Computed values

We ran HSEsol on an Au5 Ta1(010) slab in Amm2 (8.4 Å film) (remark: doubtful: it includes the strain energy of another functional's geometry) and found that its surface energy γ is 1.37 J/m^2.
When a (100) film of Ba1 Pd1 Sn3 (about 10 Å thick, with Ni for the outermost Pd) is calculated with SG4 (remark: doubtful), the electronic DOS in a window of about ±0.2 eV centered on the Fermi energy is 0.538 states/eV per atom.
When a Te(Se) center in In1 Pd5 Se1 in P4/mmm (1 in 4) is calculated with PET-OMat-S (machine-learned potential), the substitutional energy is -0.26 eV.
We ran HSE06 on Cd substituting for Al (site 3 of 3) in In2Al5Sb7 in I-4m2 (1 in 10) (remark: doubtful: it includes the strain energy of another functional's geometry) and found that its substitutional energy is 0.98 eV.
When a Be2 Mg1 N2(10-11) slab in P-3m1 (11.4 Å film) is calculated with HSE06, the surface energy γ is 1.17 J/m^2.
We ran r2SCAN on Al1 Ga1 S1 Se2 in Cc and found that its bulk modulus B_0 is 35 GPa.
When Ca3 Ge2 O8 Pb1 in C2 is calculated with PBEsol, the static relative permittivity is 14.7.
We ran HSE06 on a Ga(Nb) center in CuAu-type NbIr (1 in 16) and found that its electronic DOS in a window of about ±0.4 eV centered on the Fermi energy is 0.623 states/eV per atom.
We ran PBEsol+DMFT on Te1 Ti1 in P-6m2 and found that its maximum PM-phase persistent d-shell moment is 0.126 μB, its maximum instantaneous local moment of a d shell is 1.705 μB and its mass enhancement factor is 1.267.
We ran r2SCAN on a neutral Pd(Te) center (5-fold site) in La1 Pd6 Te2 in Cm (36-atom cell) and found that its average outward breathing displacement of the defect's nearest neighbours is -0.001 Å and its displacement d_max of the most displaced host atom is 0.130 Å.
We ran PBEsol on a Ru(Fe) center in Fe2 In3 Sr1 in Cmcm (1 in 8) (remark: not the ground state) and found that its electronic DOS in a window of about ±0.4 eV centered on the Fermi energy is 0.838 states/eV per atom, its electron spin polarization in an energy window around E_F is -40.64 %, its cell spin magnetic moment is 14.92 μB and its maximum atom-resolved spin moment is 2.310 μB.
When Pb5 S1 Se1 Te3 in Imm2 is calculated with HSE12 (remark: doubtful: it includes the strain energy of another functional's geometry), the energy of mixing ΔE_mix (reference states: Pb5SSe4 and Pb5STe4, both in space group Immm) is 14.54 meV per atom.